First-principles data

Ti3ZrO8 (space group Pmm2, no. 25), neutral missing Zr atom, 48 atoms per supercell | PBEsol | calculated widest gap in the density of states around E_F 1.965 eV | calculated E_gap (HOMO-LUMO) 1.965 eV